Compound, Symmetry, Theory, Remark, Formation energy from the elements [eV per atom]
Cs2AgF5, "P4/mmm, no. 123", r2SCAN, -, -2.17
Al6Sn5, "R-3c, no. 167", r2SCAN, -, 0.15
PbSO, "P21212, no. 18", MACE-MPA-0 (machine-learned potential), doubtful: it relaxed to a cell whose proportions differ from the given one's by over 8%, -0.61
Nd2CuO4-type La2PdO4, -, HSE06, -, -2.70
AgIn5, "P4/mmm, no. 123", HSE06, -, 0.00
La3Bi6SbAs2, "C2/m, no. 12", PBEsol, -, -0.61
LaScSi, P4/nmm, PBEsol, -, -0.62
WMoRuPt, "Ama2, no. 40", HSE06, -, -0.02
Na2YAgI2Br4, "P1, no. 1", r2SCAN, -, -1.67
BeZnSe2, Pmc21, HSE06, -, -0.88
CaCu2O4, "I41/a, no. 88", HSE06, doubtful: it includes the strain energy of another functional's geometry, -1.24
NiPt3Cu8, "P-3m1, no. 164", PET-OMat-S (machine-learned potential), -, -0.09
Nb3SeO8, "C2/m, no. 12", rVV10, -, -1.96
TiZrPbSe6, R3, rVV10, -, -0.78
Cd6MgSe3Te4, "R3m, no. 160", r2SCAN, -, -0.71
Tl2CuSbS4, "I-42m, no. 121", r2SCAN, -, -0.24
ZrMoSi4C6, "Pmm2, no. 25", MS1, -, 0.04
Mg2SrS3, "P-3m1, no. 164", LDA, -, -1.86
Ca2AuZn3, "R-3m, no. 166", MACE-MPA-0 (machine-learned potential), -, -0.41
W3Rh5, Amm2, optB88-vdW, doubtful: it includes the strain energy of another functional's geometry, -0.20
CuIn2AsSe2, "I-4m2, no. 119", HSE06, -, -0.51
Ta5As2P3, "P-6m2, no. 187", PET-OMat-S (machine-learned potential), -, -0.76
PbSn3Te4, "Cmmm, no. 65", vdW-DF3-opt2, -, -0.33
CaLaNiCu, "Amm2, no. 38", SevenNet-0 (machine-learned potential), -, -0.23